antipolar Pbca HfO2 (001) slab in vacuum (6 cation layers), indexed on a 10.0 × 5.2 × 5.0 Å cell, bare, doped with 1 Al for Hf and 1 interstitial H per 52 Å² cell, dopants in the middle layers by r2SCAN+rVV10 (remark: not checked against measurements) => E_sol (from α-Al2O3 and H2O, releasing m-HfO2) 1.038 eV per Al, magnitude of the dopant-induced change in the vacuum potential step across the slab 0.88 eV
gas-phase dissociation Mo(NCMe)2 → Mo(NCMe) + MeCN, NCMe: acetonitrile by B2GP-PLYP-D3(BJ)//ωB97X-D3(BJ) (remark: not checked against measurements) => BDE(0 K) 1.95 eV